Task: estimate the optB88-vdW result for the neutral point defect Bi_Pd (11-fold site) in palladium bismuth arsenide Pd5BiAs (P4/mmm, no. 123) (28-atom cell).
Answer: electronic density of states near the Fermi level (within about 0.4 eV) 0.532 states/eV per atom

Task: estimate the MS1 result for the point defect Al_Mg (11-fold site) in intermetallic Mg4Ag2Cu (R-3m, no. 166) (1 in 16).
Answer: electronic density of states near the Fermi level (within about 0.4 eV) 0.315 states/eV per atom

Task: estimate the AM05 result for Au substituting for Cu (next to 8 Al) in Pt2NiCu2Al7 (Cm) (25% Au).
Answer: electronic density of states near the Fermi level (within about 0.4 eV) 0.414 states/eV per atom

Q: What does optB88-vdW give for the barium silver gold arsenide Ba2AgAuAs2 (P-6m2, no. 187)?
A: The electronic density of states near the Fermi level (within about 0.4 eV) is 0.113 states/eV per atom.

Q: What does DFT-r2SCAN give for a neutral Sr interstitial in Sr2Pd4SnSb3 (P-4m2) (30-atom cell)?
A: The electronic density of states near the Fermi level (within about 0.4 eV) is 0.428 states/eV per atom.

Task: estimate the DFT-PBEsol result for the neutral point defect Fe_Ga (next to 4 Fe, 9 Ga and 1 Sc) in intermetallic ScFe5Ga7 (Imm2, no. 44) (26-atom cell) (remark: doubtful: it relaxed to a cell whose proportions differ from the given one's by over 8%).
Answer: electronic density of states near the Fermi level (within about 0.4 eV) 0.651 states/eV per atom, spin polarization P close to the Fermi level -18.49 %, total spin magnetic moment of the cell 18.82 μ_B and highest spin magnetic moment among all atomic sites 2.491 μ_B

Q: What does AM05 give for the neutral point defect Va_Se (site 2 of 3) in Sc5TeSe5 (P-1, no. 2) (33-atom cell)?
A: The electronic density of states near the Fermi level (within about 0.4 eV) is 0.495 states/eV per atom.

Task: estimate the DFT-HSE06 result for Al substituting for Ge in Zr5GeSb3 (P63/mcm) (1 in 4).
Answer: electronic density of states near the Fermi level (within about 0.4 eV) 0.363 states/eV per atom

Q: What does DFT-PBEsol give for LaIr2GeSi (I4mm, no. 107)?
A: The electronic density of states near the Fermi level (within about 0.4 eV) is 0.399 states/eV per atom.

Q: What does DFT-PBEsol give for intermetallic Pd3Au4Bi (I4/mmm, no. 139)?
A: The electronic density of states near the Fermi level (within about 0.4 eV) is 0.464 states/eV per atom.

Q: What does vdW-DF3-opt1 give for the point defect Au_Pt (next to 4 Pd and 8 Pt) in intermetallic MoPt6Pd (P4/mmm, no. 123) (1 in 24)?
A: The electronic density of states near the Fermi level (within about 0.4 eV) is 0.982 states/eV per atom.

Task: estimate the DFT-HSE06 result for the neutral point defect Va_Sn in intermetallic Pt9Sn2Bi (P4/mmm, no. 123) (24-atom cell).
Answer: electronic density of states near the Fermi level (within about 0.4 eV) 0.405 states/eV per atom